Computed values

Crystal; Symmetry; Functional; Largest hopping integral in the frontier d bands [eV]; Energy spread of the frontier d-orbital levels [eV]; Bandwidth W of the frontier d band [eV]; Dimension of the network formed by the dominant hoppings tij
TlCu(SO4)(OH); P21/m; DFT (PBEsol); 0.095; 0.00; 0.52; 1